Simulation summary

PBE predicts that a 2D form of InTe (under an in-plane biaxial strain of -1%) has an ionisation energy of 5.5 eV.

HSE03 gives a 2D form of GaP an ionisation energy of 5.7 eV.